crystal, symmetry, functional, ΘD (elastic) [K]
TaWSi4, P-1, GGA-PBEsol, 581.8
GeSi3, C2/m, PET-MAD-S 1.6 (machine-learned potential), 490.1